When Ni₆SnSb (space group #187) is calculated with DFT (LDA), the heat of formation is -0.13 eV per atom.